When AlNaSe$_2$ in C2, No. 5 is calculated with DFT (r2SCAN), the d$_{min}$(Al–first shell) is 2.389 Å and the first-shell Al bond distance (max.) is 2.404 Å.
When ordered Ga$_{0.4}$Al$_{0.6}$As in Cm, No. 8 is calculated with hybrid DFT (HSE06), the d$_{min}$(Al–first shell) is 2.458 Å and the first-shell Al bond distance (max.) is 2.462 Å.
When AlInTe$_3$ in P2$_1$/m, No. 11 is calculated with HSE06+D3, the d$_{min}$(Al–first shell) is 2.542 Å and the first-shell Al bond distance (max.) is 2.677 Å.
When Al$_4$N$_3$P in Pm, No. 6 is calculated with hybrid DFT (HSE06), the d$_{min}$(Al–first shell) is 1.852 Å and the first-shell Al bond distance (max.) is 2.021 Å.